Relaxed structures from a DFT study of the gas-phase protolysis MoOCl2F2 + HF → MoOClF3 + HCl

They can include metastable forms and fragments. Learned potentials proposed many of the starting structures.

A free molecule (2 Cl, 2 F, 1 Mo and 1 O atoms, singlet), relaxed in ωB97X-D3(BJ):
6
pbc="F F F"
Mo -0.075 -0.031 0.036
Cl 1.647 -0.613 1.379
Cl -0.602 1.042 -1.883
F 0.434 -1.441 -1.031
F 0.049 1.64 0.798
O -1.453 -0.597 0.7

The reactants' complex (2 Cl, 3 F, 1 H, 1 Mo and 1 O atoms, singlet), relaxed in ωB97X-D3(BJ):
8
pbc="F F F"
Mo -0.648 -0.201 0.133
Cl 0.991 -0.854 1.637
Cl -1.41 0.827 -1.726
F -0.032 -1.576 -0.918
F -0.573 1.432 0.973
O -1.993 -0.851 0.783
F 1.534 0.762 -0.771
H 2.131 0.461 -0.112
